Calculated properties

| formula | space group | case | method | remark | result |
|---|---|---|---|---|---|
| cubic In<sub>2</sub>O<sub>3</sub> | - | O vacancy, spin-polarized, total moment 0 μB at charge state +2 and 1 μB at charge state +1 | r²SCAN | one charge would lose its carrier to a band; the host also self-traps holes; such values missed their lab check | full width at half maximum of the emission band at 0 K for hole capture at charge +1 0.36 eV |
| amorphous 10:1:1 indium-gallium-zinc oxide | - | In atom (bonded to 5 O; 3.64 Å from the defect) at interstitial H (charge -1; as a hydroxyl; nearest metals In at 2.6 Å, Ga at 2.6 Å, Ga at 2.8 Å, In at 2.8 Å and In at 3.1 Å) | r²SCAN | not checked against measurements; a learned potential made the glass; it may ionize in a larger cell; metals trap two of the electrons, and in HSE06 such forms are almost never as stable as charge +1; includes a lasting rearrangement of the glass; without the cell's charged background, about 0.2 eV higher per unit of positive charge; with the core hole its sign may differ | initial-state chemical shift of the In 1s binding energy from its mean in the defect-free film 0.52 eV; In 1s binding energy shift without final-state effects, relative to the same atom in the absence of the defect 0.31 eV |
| single gas-phase pair of neutral Se and Hg atoms | - | energetically most favorable electronic state identified | scalar-relativistic r²SCAN | - | E(next) − E(lowest) for the electron configurations found at R = 0.35 Å 0.30 eV; E(next) − E(lowest) for the electron configurations found at R = 0.4 Å 0.41 eV; E(next) − E(lowest) for the electron configurations found at R = 0.45 Å 0.42 eV; E(next) − E(lowest) for the electron configurations found at R = 0.5 Å 0.52 eV; E(next) − E(lowest) for the electron configurations found at R = 0.6 Å 0.79 eV; E(next) − E(lowest) for the electron configurations found at R = 0.7 Å 0.18 eV |
| alpha-Al2O3 | R-3c | interstitial C, net spin 1 μB at charge +1 and 0 μB at charge 0, in a metastable form at charge 0 | HSE06 + one-dimensional multiphonon theory | one charge is never the lowest (negative U); one vibration describes it poorly; depends on where the coupling is taken; such values missed their lab check badly, and real capture can be far faster | hole trapping cross-section at 300 K, direct multiphonon mechanism, trap charge 0 before capture 4.3e-23 cm²; hole trapping cross-section at 150 K, direct multiphonon mechanism, trap charge 0 before capture 4.1e-23 cm²; hole trapping cross-section at 450 K, direct multiphonon mechanism, trap charge 0 before capture 8.8e-23 cm²; hole trapping coefficient at 300 K via direct multiphonon emission, trap charge state 0 prior to capture 3.4e-16 cm³/s; apparent activation energy E<sub>σ</sub> for hole capture at charge 0, from the cross-section near 300 K 0.02 eV |
| ordered Hf<sub>0.5</sub>Zr<sub>0.5</sub>O<sub>2</sub> | P2<sub>1</sub> | substitutional Na impurity at the Hf site, ordered alloy, elemental reference states for all atomic chemical potentials | rev-vdW-DF2 with HSE06 band edges | not checked against measurements | formation energy (E<sub>F</sub> = E<sub>g</sub>/2) 6.61 eV; defect charge state q (E<sub>F</sub> at midgap) -3 e |
| non-crystalline InGaZnO<sub>4</sub> formed by cooling at 3 kelvin per picosecond | - | O atom (bonded to 1 In, 1 Ga and 1 Zn; 3.05 Å from the defect) at an O vacancy holding one H (charge -1; as H on metal; the missing O was bonded to 2 Ga and 1 Zn; nearest metals Zn at 1.4 Å, Ga at 1.4 Å, Ga at 2.0 Å, Zn at 3.4 Å and Zn at 3.7 Å) | LAK on r²SCAN geometries | such values missed their lab check; a learned potential made the glass; it may ionize in a larger cell; metals trap two of the electrons, and in HSE06 such forms are almost never as stable as charge +1 | C_Q(¹⁷O) 3.08 MHz |
| single gas-phase pair of neutral B and Sb atoms | - | lowest state found, impact parameter b = 0, vs. E<sub>cm</sub> | scalar-relativistic ωB97M-V | not checked against measurements | minimum approach distance at an energy of 1 eV 1.592 Å; minimum approach distance at an energy of 3 eV 1.504 Å; minimum approach distance at an energy of 10 eV 1.333 Å; minimum approach distance at an energy of 30 eV 1.108 Å; minimum approach distance at an energy of 100 eV 0.834 Å; minimum approach distance at an energy of 300 eV 0.616 Å |
| amorphous 5:1:6 indium-gallium-zinc oxide | - | O atom (bonded to 2 In and 2 Zn; to 1 In and 2 Zn without the defect; 3.79 Å from the defect) at an O vacancy holding one H (charge +1; as H on metal; the missing O was bonded to 2 In and 2 Zn; nearest metals Zn at 2.0 Å, In at 2.3 Å, Zn at 2.4 Å, In at 2.5 Å and Zn at 2.9 Å) | r²SCAN | not checked against measurements; a learned potential made the glass; without the cell's charged background, about 0.2 eV higher per unit of positive charge; with the core hole its sign may differ | initial-state chemical shift of the O 1s binding energy from its mean in the defect-free film 0.10 eV; O 1s binding energy shift without final-state effects, relative to the same atom in the absence of the defect 0.27 eV |
| gas-phase dissociative electron attachment e⁻ + PH2(OSiMe3) → PH2 + OSiMe3⁻ | - | - | ωB97M-V//ωB97X-D3(BJ) | not checked against measurements | thermochemical reaction threshold ΔE(0 K) 1.10 eV |
| O vacancy near the monoclinic-HfO<sub>2</sub>(001)/amorphous-SiO<sub>2</sub> interface | - | 3.5 Å into the amorphous SiO2 from interface 2, at a site bonded to 2 Si, Fermi level at the VBM of monoclinic HfO2, against O2 molecules | HSE | one site in one model; not checked against measurements | formation energy for a defect charge of +1 3.86 eV; formation energy for a defect charge of 0 4.95 eV |
| Ta(CH<sub>3</sub>)Cl* on Si-terminated TaSi<sub>2</sub>(10-12) | - | - | rev-vdW-DF2 | this method missed its lab check | formation energy ΔE<sub>f</sub> with respect to solid tantalum and gaseous CH<sub>4</sub>, HCl and H<sub>2</sub> -1.19 eV |
| amorphous 2:3:1 indium-gallium-zinc oxide | - | nearest metal to an H on metal at an O vacancy holding one H (charge -1; with two electrons trapped on metals) | LAK ΔSCF on r²SCAN geometries | not checked against measurements; a learned potential made the glass; most sites may ionize in a larger cell; some sites include a lasting rearrangement of the glass; most sites are probably less stable than at charge +1 | dispersion (1 s.d.) of gallium 2p core-level shifts among the 6 such sites occupied by gallium 0.24 eV |
| dissociation of adsorbed AlH<sub>3</sub>F into adsorbed AlH<sub>2</sub>F and H on Ru(0001) | - | - | harmonic transition-state theory on RPBE//rev-vdW-DF2 | - | log10(k<sub>f</sub>/s⁻¹) at 200 °C 12.8; log10(k<sub>f</sub>/s⁻¹) at 300 °C 12.9; log10(k<sub>f</sub>/s⁻¹) at 400 °C 13.0; log10 of the site-normalized backward rate constant in s⁻¹ at unit coverages, 300 °C 12.9 |
| dissociation of TiF<sub>2</sub>Cl into TiF<sub>2</sub> and Cl in the gas phase | - | - | r²SCAN-D4//ωB97X-D3(BJ) | not checked against measurements | ΔE<sub>diss</sub>(0 K) 4.92 eV |
| interstitial H<sub>2</sub> molecule in a-InGaZnO of composition In:Ga:Zn = 1:3:2 | - | - | r²SCAN | a learned potential made the glass; not checked against measurements | SD across sites bordering voids of the minimum one-step dissociation barrier of H<sub>2</sub> to M–H and OH (charge state 0) 0.14 eV; std. dev. among sites neighboring voids of the lowest single-hop E<sub>a</sub> for H<sub>2</sub> migration (charge 0) 0.29 eV |
| the reaction N2H4* → NH2NH* + H* on Mo(110) precovered with 12.5 NH per nm² | - | 1.12 nm² cell | r²SCAN+rVV10//rev-vdW-DF2 | not checked against measurements | reaction energy with each species adsorbed separately -0.53 eV |